* monoclinic Cu5Ni6Ta (P2/m), neutral Cu on the Ni site (Cu_{Ni}) (next to 7 Cu, 4 Ni and 1 Ta), 24-atom cell, from the pure elements: PET-OMat-S (machine-learned potential) E_f 0.16 eV
* rhombohedral Hf3N5TiV (R3m), neutral missing Hf atom (Va_{Hf}) (site 2 of 3), 40-atom cell, from the pure elements: MACE-MPA-0 (machine-learned potential) E_f 2.37 eV
* orthorhombic GeSi6Sn (Amm2), neutral missing Ge atom (V_{Ge}), 64-atom cell, from the pure elements: mBEEF (remark: doubtful: it includes the strain energy of another functional's geometry) E_f 4.15 eV
* orthorhombic In3Mg2Rh (Pmma), neutral Mg on the Rh site (Mg_{Rh}), 24-atom cell, from the pure elements: TM (remark: doubtful: it includes the strain energy of another functional's geometry) E_f 1.96 eV
* monoclinic In3SSe2 (C2/m), neutral S on the Se site (S_{Se}) (site 2 of 2), 36-atom cell, from the pure elements: MACE-MPA-0+D3(BJ) (machine-learned potential) E_f -0.18 eV
* tetragonal CoCr2 (I4/mmm), neutral Cr on the Co site (Cr_{Co}), 27-atom cell, Co-rich: SevenNet-0 (machine-learned potential) E_f 0.02 eV
* cubic Mn2W (Fd-3m), neutral missing W atom (V_{W}), 24-atom cell, W-rich: vdW-DF2 (remark: doubtful: it includes the strain energy of another functional's geometry) E_f 2.41 eV
* rhombohedral Mo2S3Se (R3m), neutral missing Mo atom (V_{Mo}) (site 4 of 4), 36-atom cell, from the pure elements: PET-MAD-S 1.6 (machine-learned potential) (remark: doubtful: it includes the strain energy of another functional's geometry) E_f 5.52 eV
* Ti3GeO8 (P2), neutral Ge-on-Ti antisite (site 3 of 3), 24-atom cell, from the pure elements: r2SCAN E_f 4.89 eV
* tetragonal La2NiPt3Si4 (P-4m2), neutral Pt on the La site (Pt_{La}), 30-atom cell, from the pure elements: HSE06 (remark: doubtful: it includes the strain energy of another functional's geometry) E_f 3.79 eV
* monoclinic Al5GaIn2N8 (Cm), neutral Ga on the In site (Ga_{In}) (site 1 of 2), 32-atom cell, from the pure elements: r2SCAN E_f -1.44 eV
* tetragonal Co3Fe13 (P4/mmm), neutral missing Co atom (V_{Co}) (site 1 of 3), 32-atom cell, Co-rich: PET-OMat-S (machine-learned potential) E_f 2.31 eV